First-principles data

[DFT-PBE] Cu2InAlO4 in C2/m, [100] axis strained uniaxially by +0.5%: energy relative to the unstrained structure = 0.260 meV/atom, axial stress under uniaxial loading (tensile positive) = 1.355 GPa
[DFT-PBE] α-quartz SiO2 in P3121, +2% biaxial strain parallel to (11-20): energy relative to the unstrained structure = 2.869 meV/atom, avg. in-plane stress (+ = tension) = 1.958 GPa
[CHGNet 0.3.0 (machine-learned potential)] LiFeP2O7 in P21, -3% biaxial strain parallel to (001): energy relative to the unstrained structure = 5.742 meV/atom, avg. in-plane stress (+ = tension) = -2.541 GPa
[r2SCAN+rVV10] Sn3PtSe8 in P-3m1, +1.6% biaxial strain in the (0001) plane: energy relative to the unstrained structure = 5.327 meV/atom, avg. in-plane stress (+ = tension) = 2.104 GPa
[r2SCAN+D3(BJ)] In2Ga2SSe3 in P3m1, -1% biaxial strain parallel to (0001): energy relative to the unstrained structure = 1.782 meV/atom, avg. in-plane stress (+ = tension) = -1.067 GPa
[PET-OMAD-S+D3(BJ) (machine-learned potential)] HfSSe in C2/m, +1.5% shear, axes [010] and [001]: energy relative to the unstrained structure = 0.753 meV/atom, σ_shear = 0.751 GPa
[WC] cubic CsPbF3 in Pm-3m, +1% biaxial strain in the (001) plane: energy relative to the unstrained structure = 1.537 meV/atom, avg. in-plane stress (+ = tension) = 1.041 GPa
[MACE-MPA-0 (machine-learned potential)] B5P3As2 in R3m, +3% biaxial strain in the (0001) plane, other dimensions held: energy relative to the unstrained structure = 27.26 meV/atom, avg. in-plane stress (+ = tension) = 10.78 GPa
[PET-OMAD-S (machine-learned potential)] Ga7AlP3As5 in Cm, ε = +3% along [001], all other strain components zero: energy relative to the unstrained structure = 7.662 meV/atom, axial stress under uniaxial loading (tensile positive) = 3.682 GPa
[DFT-PBEsol] Ga6Se7 in P21/m, +1.5% biaxial strain in the (001) plane, other dimensions held: energy relative to the unstrained structure = 3.404 meV/atom, avg. in-plane stress (+ = tension) = 1.873 GPa
[PBE+D2] cubic SrTiO3 in Pm-3m, +2% biaxial strain parallel to (111): energy relative to the unstrained structure = 10.85 meV/atom, avg. in-plane stress (+ = tension) = 7.288 GPa
[rigid-ion Morse (force field)] MgZn6O7 in Cm, +1% biaxial strain parallel to (001): energy relative to the unstrained structure = 0.849 meV/atom, avg. in-plane stress (+ = tension) = 1.138 GPa
[DFT-PBEsol] CdHgZn2S4 in P3m1, -1% biaxial strain parallel to (10-10): energy relative to the unstrained structure = 1.434 meV/atom, avg. in-plane stress (+ = tension) = -1.055 GPa
[CHGNet 0.3.0 (machine-learned potential)] Cr2O3 in R-3c, +2.25% uniaxial strain along [11-20], other dimensions held: energy relative to the unstrained structure = 3.886 meV/atom, axial stress under uniaxial loading (tensile positive) = 5.176 GPa
[GFN1-xTB (tight binding)] PdNi3Si4 in Pm, ε = +3.6% along [001], all other strain components zero (remark: doubtful: it relaxed to a cell whose proportions differ from the given one's by over 8%): energy relative to the unstrained structure = 7.173 meV/atom, axial stress under uniaxial loading (tensile positive) = 4.076 GPa
[DFT (r2SCAN)] TaVRu2 in P4/mmm, -1.5% biaxial strain in the (001) plane (remark: doubtful): energy relative to the unstrained structure = 7.162 meV/atom
[PET-OMat-S (machine-learned potential)] ilmenite-type ZnSnO3 in R-3, +1.5% biaxial strain in the (0001) plane, other dimensions held: energy relative to the unstrained structure = 6.222 meV/atom, avg. in-plane stress (+ = tension) = 5.471 GPa
[DFT-PBEsol] B2 BeNi, -1.6% biaxial strain parallel to (001) (remark: doubtful): energy relative to the unstrained structure = 1.442 meV/atom
[PET-OMAD-S+D3(BJ) (machine-learned potential)] ordered In0.25Ga0.75Se in Cm, [100] axis strained uniaxially by +2.25%: energy relative to the unstrained structure = 1.623 meV/atom, axial stress under uniaxial loading (tensile positive) = 0.904 GPa
[DFT-PBEsol] AlBN2 in P3m1, -2.4% biaxial strain in the (0001) plane: energy relative to the unstrained structure = 17.57 meV/atom, avg. in-plane stress (+ = tension) = -14.83 GPa
[PET-MAD-S 1.6 (machine-learned potential)] In3ScO6 in R3, -3% (0001) biaxial strain, out-of-plane dimension fixed: energy relative to the unstrained structure = 34.64 meV/atom, avg. in-plane stress (+ = tension) = -15.82 GPa
[PET-OMat-S (machine-learned potential)] Sr2TiNbO6 in P4/mmm, +1.6% biaxial strain parallel to (110): energy relative to the unstrained structure = 6.957 meV/atom, avg. in-plane stress (+ = tension) = 5.236 GPa
[PET-OMat-S (machine-learned potential)] TiC in P63/mmc, +2% biaxial strain parallel to (10-10): energy relative to the unstrained structure = 8.399 meV/atom, avg. in-plane stress (+ = tension) = 5.505 GPa
[PET-OMat-S (machine-learned potential)] FePtNi6 in Cmcm, +1.5% biaxial strain in the (010) plane: energy relative to the unstrained structure = 5.815 meV/atom, avg. in-plane stress (+ = tension) = 5.288 GPa